BaCl2 (P-62m), -1% uniaxial strain along [11-20] by PBEsol -> mean strain normal to the load axis 0.354 %
10H-zinc monosulfide, -3% [11-20] uniaxial strain by PBEsol -> mean strain normal to the load axis 0.894 %
trigonal Mg3SSeTe (P3m1, #156), +0.5% [11-20] uniaxial strain by PBE -> mean strain normal to the load axis -0.161 %
rhombohedral InGa3O6 (R3, #146), -0.75% [0001] uniaxial strain by PBEsol -> mean strain normal to the load axis 0.179 %
rhombohedral InAlAsSb (R3m, #160), -1% [0001] uniaxial strain by PBE -> mean strain normal to the load axis 0.213 %
tetragonal manganese(II) niobate (MnNb2O6) (P42/mnm, #136), +0.8% [110] uniaxial strain by PBEsol -> mean strain normal to the load axis -0.119 %
Cd3Zn5S8 (P3m1), +2% uniaxial strain along [1-100] by r2SCAN -> mean strain normal to the load axis -0.606 %
tetragonal Ni3Cu (I4/mmm, #139), -3% [110] uniaxial strain by PBE -> mean strain normal to the load axis 0.881 %
Si3Ge2Sn (P3m1), +0.75% uniaxial strain along [1-100] by PBEsol -> mean strain normal to the load axis -0.184 %
hexagonal iron diboride (FeB2) (P6/mmm, #191), +2.4% [0001] uniaxial strain by PBEsol -> mean strain normal to the load axis -0.639 %
tetragonal Fe7Co4Ni3 (P4/mmm, #123), -1.5% [001] uniaxial strain by PBEsol -> mean strain normal to the load axis 0.653 %
CaCuP (P63/mmc), +3% uniaxial strain along [0001] by r2SCAN -> mean strain normal to the load axis -0.440 %
trigonal RhCo (P-3m1, #164), -1% [11-20] uniaxial strain by PBE -> mean strain normal to the load axis 0.273 %
rhombohedral In4SiGe3O14 (R-3m, #166), -2% [1-100] uniaxial strain by PBE -> mean strain normal to the load axis 0.685 %
rhombohedral MnSnSe3 (R3, #146), +2% [0001] uniaxial strain by PBE -> mean strain normal to the load axis -0.341 %
trigonal MgCd3Zn4O8 (P3m1, #156), +1% [0001] uniaxial strain by PBE -> mean strain normal to the load axis -0.363 %